DFT results

Eu2CrTaO6 in Pn-3, #201 by r²SCAN+U -> magnetic moment per atom 1.10 μB/atom
KSc(SO4)2 in R3 by PBE0 -> magnetic moment per atom 0.00 μB/atom
CsBa2I5 in Cmcm by DFT-PBE -> magnetic moment per atom 0.00 μB/atom
HoAgSe2 in R-3m, #166 by DFT-r2SCAN (remark: 4f moments left out) -> magnetic moment per atom 0.00 μB/atom
EuCl2 in Pnma by DFT-r2SCAN -> magnetic moment per atom 2.33 μB/atom
ThHfPt2 in P21/m by DFT-r2SCAN -> magnetic moment per atom 0.00 μB/atom
TaWC in P3m1 by DFT-r2SCAN -> magnetic moment per atom 0.00 μB/atom
Na5Mn6P6 in Cmm2, #35 by DFT-r2SCAN -> magnetic moment per atom 0.00 μB/atom
RhRuF6 in R-3, #148 by r²SCAN+rVV10 -> magnetic moment per atom 0.00 μB/atom
KMgH3 in Pm-3m by DFT-PBE -> magnetic moment per atom 0.00 μB/atom
CuBe2AlSe4 in Pmn2_1, #31 by DFT-r2SCAN -> magnetic moment per atom 0.00 μB/atom
Fe3GaH in Pm-3m, #221 by DFT-r2SCAN -> magnetic moment per atom 1.50 μB/atom
CoInCrS4 in Imma, #74 by DFT-r2SCAN -> magnetic moment per atom 0.00 μB/atom
CeMo2Si2C in P4/mmm by DFT-r2SCAN -> magnetic moment per atom 0.00 μB/atom
RbAg2Cl3 in Immm by DFT-HSE06 -> magnetic moment per atom 0.00 μB/atom
RbCu(SO4)2 in P321, #150 by DFT-r2SCAN (remark: the magnetic order is undecided) -> magnetic moment per atom 0.17 μB/atom